DFT results

RPBE//rev-vdW-DF2 gives CH3CHCH2* dissociation to CH2CHCH2* + H* on Si-terminated IrSi(011) (cell axes ordered b < a < c) (remark: not checked against measurements) a ΔrE for separately adsorbed species of -0.10 eV.

rev-vdW-DF2 predicts that the band of the torsion of SiH bonded to Si (mixed with the bend of H bonded to two Si; one mode per cell) at the reacting site after the step SiH3* → SiH* + H2(g) (at two bonded surface atoms (Si-SiH3 and Si-H)) on otherwise H-covered Si(110) (1.3 nm² cell) (remark: the product may have lower forms) has a vibrational frequency in the harmonic approximation of 506 1/cm.

r2SCAN+rVV10 gives a surface Ru atom (bonded to 9 Ru, and to N of the adsorbate; 0.2 Å above the adsorbate-free surface's top heavy atom) beside the adsorbed product of the step SiH3(NiPr2) → SiH3* + NiPr2* on adsorbate-free Ru (0001) facet (coverage 0.99 per nm²) (remark: the product may have lower forms) a Ru-Ru bond length (min) of 2.66 Å, a maximum Ru–Ru bond length of 2.76 Å and a surface–adsorbate Ru–N bond length of 1.98 Å.

LC-ωPBE-D3(BJ)/SMD//B3LYP-D4 with no outer waters predicts that the aqueous conversion of [Ge(HPO4)(OH)4]²⁻ (trigonal bipyramidal, singlet, ligand bound by 1 phosphoryl O, protonated at phosphoryl O) to [Ge(HPO4)(OH)4(H2O)]²⁻ (octahedral, singlet, ligand bound by 1 phosphoryl O, protonated at phosphoryl O) (balanced by liquid water; ligand, in any protonation state: phosphate) (remark: not checked against measurements) has a standard Gibbs free energy change at 25 °C of 31.8 kJ/mol.

LDA predicts that w-Al0.83Sc0.17N:Lu with Lu at 2.08% of cation sites (stress-free, one quasi-random Al39Sc8LuN48 cell, single domain) (remark: the same calculation in r2SCAN+rVV10 missed its lab check) has a 33 component of the piezoelectric strain tensor d of 13.2 pm/V, a 31 component of the piezoelectric strain tensor d of -5.1 pm/V, a 15 component of the piezoelectric strain tensor d of -3.3 pm/V and an effective piezoelectric coefficient d33,f of a clamped film along c of 8.12 pm/V.

r2SCAN+rVV10 predicts that MoOCl4 adsorbed on a full inhibitor layer of ethanol (bound by EtOH → C2H5O* + ½ H2; 6.7 per nm²), less one molecule per cell, on bare (110) face of tungsten (1.48 nm² cell) (remark: the inhibitors move aside, over an unknown barrier; the reference layer relaxed to a lower form) has a shortest adsorbate–surface O–W distance (O of the adsorbate, W of the surface) of 2.03 Å, a shortest adsorbate–surface Mo–W distance (Mo of the adsorbate, W of the surface) of 2.52 Å, a z(Mo, precursor) − z(top heavy atom, undisturbed layer) of -2.5 Å and a net molecular charge in the adsorbed state (Bader partitioning) of -2.78 e.

r2SCAN+rVV10 on rescaled r2SCAN geometries gives O bound to the Si vacancy in trimolybdenum silicide (space group Pm-3n) (O next to 4 Mo, one Mo atom moved from its own site to a site of Si, including the vacancy's formation, O taken from H2O with release of H2, removed Si referred to the pure element) (remark: not checked against measurements) an energy of solution ΔE_sol (ZPE not included) of 4.61 eV and a dissolution energy with r2SCAN zero-point correction of 4.40 eV.

r2SCAN+rVV10 gives rock salt ZnO with In on 4.17% of the cation sites and compensating vacancies on 2.08% of the cation sites (stress-free, one quasi-random Zn45In2O48 cell) an In effective coordination number of 6.0, a mean bond length at In sites of 2.160 Å, a Zn effective coordination number of 6.0, a mean bond length at Zn sites of 2.128 Å, an O effective coordination number of 5.8 and a mean bond length at O sites of 2.129 Å.

scalar-relativistic r2SCAN gives the Nb–Au pair (neutral atoms, isolated) (lowest electronic state found, the interaction energy over the bare nuclei's repulsion) (remark: not checked against measurements) a V(r)/[Z₁Z₂e²/(4πε₀r)] at a separation of 0.8 Å of 0.0119, a V(r)/[Z₁Z₂e²/(4πε₀r)] at a separation of 0.9 Å of 0.00804, a V(r)/[Z₁Z₂e²/(4πε₀r)] at a separation of 1 Å of 0.00547, a V(r)/[Z₁Z₂e²/(4πε₀r)] at a separation of 1.1 Å of 0.00374, a V(r)/[Z₁Z₂e²/(4πε₀r)] at a separation of 1.2 Å of 0.00257 and a V(r)/[Z₁Z₂e²/(4πε₀r)] at a separation of 1.3 Å of 0.00177.

r2SCAN on r2SCAN+rVV10 geometries gives intact adsorbed RuO4 on TiN(111) with a complete O monolayer at the would-be N positions and 1/3 ML of H bound to O (coverage 1.08 per nm²) (remark: an idealized termination; partly dissociated, with a bond stretched by over 18%; a bond of the surface opens) an adsorbate-modified work function of 4.97 eV.

LAK on r2SCAN geometries gives an In atom (bonded to 6 O at 2.13 to 2.43 Å) in a-InGaZnO (In:Ga:Zn = 10:1:1) (defect-free, quenched sample 2) (remark: such values missed their lab check, which had only other elements; a learned potential made the glass) a ¹¹⁵In quadrupole coupling C_Q (eQV_zz/h) of 214 MHz.

r2SCAN+rVV10 predicts that a free-standing (110) film of 8 cation layers cut from cubic (Fm-3m) HfO2 (with 3 H2O taken up on each face per 36 Å² cell) (remark: not checked against measurements; the film left that phase as it relaxed, and what it became depends on the search; some molecules are loosely bound and turn easily; sensitive to the arrangement of H) has a Δd_1,2/d_bulk (cation layers counted from the higher-vacuum-level face) of -9.1 %, a Δd_2,3/d_bulk (cation layers counted from the higher-vacuum-level face) of 13.9 %, a Δd_3,4/d_bulk (cation layers counted from the higher-vacuum-level face) of -9.5 %, a Δd_4,5/d_bulk (cation layers counted from the higher-vacuum-level face) of 14.0 %, a Δd_5,6/d_bulk (cation layers counted from the higher-vacuum-level face) of -9.2 % and a Δd_6,7/d_bulk (cation layers counted from the higher-vacuum-level face) of 13.2 %.

B2GP-PLYP-D3(BJ)//ωB97X-D3(BJ) gives the gas-phase dissociative ionization e⁻ + SbFCl → SbCl⁺ + F + 2 e⁻ (remark: not checked against measurements) a thermochemical onset at 0 K of 12.67 eV.

HSE06 + transition-state theory with a kT/h prefactor gives a Ga dangling bond backed by two As atoms and one O atom near the Al2O3 interface with the cation-terminated (001) face of In0.5Ga0.5As (0.5 Å into the In0.5Ga0.5As from interface 2, the lower cation-terminated (001) face of In0.5Ga0.5As against Al2O3, total charge 0, reaction: Ga• + HCl → Ga-Cl + H) (remark: one path at one site in one model; the dangling bond's spin starts on another atom; the released atom ends up bonded, not free; the products have a lower arrangement; not checked against measurements) a log10(k_rev/s⁻¹) with zero-point energy correction at 125 °C of -1.0 and a log10(k_rev/s⁻¹) with zero-point energy correction at 400 °C of 4.9.

r2SCAN-D4//ωB97X-D3(BJ) predicts that electron-impact ion-pair formation from gas-phase GaF(NH2) yielding GaF⁺ and NH2⁻ (remark: not checked against measurements) has a thermochemical onset at 0 K of 11.21 eV.

PBEsol on rescaled r2SCAN geometries gives He hopping between interstitial positions in copper (space group Fm-3m) (remark: not checked against measurements) a 3D migration energy barrier Em without zero-point correction of 0.06 eV and an activation energy for three-dimensional migration including r2SCAN zero-point energy of 0.04 eV.

scalar-relativistic ωB97M-V predicts that the Co–Ag pair (neutral atoms, isolated) (lowest electronic state found, head-on collision, by centre-of-mass energy) (remark: not checked against measurements) has a classical turning point at 1000 eV of 0.607 Å and a classical turning point at 3000 eV of 0.4343 Å.

r2SCAN gives an O atom (bonded to 2 In and 1 Ga; 3.14 Å from the defect) at an O vacancy (charge +2; the missing O was bonded to 1 In, 1 Ga and 1 Zn; nearest metals Zn at 2.1 Å, In at 2.5 Å, Ga at 3.0 Å, Ga at 3.1 Å and Ga at 3.5 Å) in amorphous InGaZnO4 (cooled at 270 K/ps) (remark: not checked against measurements; a learned potential made the glass; without the cell's charged background, about 0.2 eV higher per unit of positive charge; with the core hole its sign may differ) an O 1s XPS binding energy shift (initial-state approximation) referenced to the mean of all O sites in the defect-free film of -0.01 eV and an initial-state O 1s core-level binding energy shift relative to the same atom in the defect-free structure of 0.23 eV.

r2SCAN+rVV10 predicts that Sc-doped monoclinic HfO2 (P21/c) with Sc on 6.25% of cation sites and charge-compensating vacancies on 1.56% of O sites (stress-free, one quasi-random Hf30Sc2O63 cell) has a Sc effective coordination number of 6.1, a mean bond length at Sc sites of 2.125 Å, a Hf effective coordination number of 6.7, a mean bond length at Hf sites of 2.123 Å, an O effective coordination number of 3.4 and a mean bond length at O sites of 2.124 Å.

optB88-vdW//rev-vdW-DF2 predicts that BCl2 adsorbed on the Mo(110) surface precovered with 23.2 × 10^14 B atoms/cm² (1.12 nm² cell) (remark: the same calculation in rev-vdW-DF2 missed its lab check on clean surfaces) has a formation energy relative to HCl(g), BH3(g) and H2(g) of -2.85 eV.

HSE06 predicts that H on O's site in cubic Sc2O3 (space group Ia-3) (with the pure elements as reservoirs) (remark: not checked against measurements) has an E_form (EF at midgap) of 3.87 eV, a defect charge state q (EF at midgap) of 1 e, a defect formation energy at the valence band maximum (q = +1) of 1.02 eV, a defect formation energy at the valence band maximum (q = 0) of 6.14 eV and a defect formation energy at the valence band maximum (q = -1) of 11.58 eV.

ωB97M-V//r2SCAN+rVV10 gives the reaction OH* + EtOH → OEt* + H2O (EtOH = ethanol) on native oxide of molybdenum, modeled as amorphous MoO3 with 4.1 OH per nm² (1.46 nm² cell) (remark: not checked against measurements; one patch of a glass that a learned potential made) an overall energy change of reaction from isolated reactants to isolated products of -0.22 eV.

detailed balance with unit sticking on rev-vdW-DF2 gives IrCp(CO)2 adsorbed on Al/Ir-terminated IrAl(110) (remark: this method missed its lab check on binding energies) a log10 k_des(200 °C) in s⁻¹ of -11.2, a log10 k_des(300 °C) in s⁻¹ of -6.0 and a log10 k_des(400 °C) in s⁻¹ of -2.4.

PBEsol ΔSCF on r2SCAN geometries predicts that an Al atom (bonded to 4 O at 1.73 to 1.80 Å; 2.7 Å into the amorphous Al2O3 from the electrode's outer plane) in a stack of TiN(001)–amorphous Al2O3–TiN(001) junction (remark: atoms' shifts narrowly missed their lab check; one small model of the interface; the stack has a lower, rebuilt form; the shift's zero is unsure by a few tenths of an eV; the frozen core made Al's shifts 12% off in test molecules) has an Al 2p BE shift (reference: mean peak position in amorphous Al2O3, 3–5.5 Å from the metal) of -0.73 eV, an initial-state Al 2p CLS relative to the average line 3 to 5.5 Å into the amorphous Al2O3 from the metal of -0.71 eV and a core-hole screening contribution to the Al 2p shift with respect to the average line in the amorphous Al2O3 between 3 and 5.5 Å from the metal of -0.02 eV.